Compound & Symmetry & Theory & Result \\
\hline
Ge1 Si1 & Cm & DFT (PBE) & ΔH$_{f}$ 0.02 eV/atom \\
Ba3ZnP2Se & P4/mmm & DFT (PBE) & volume per atom 34.6 Å³/atom \\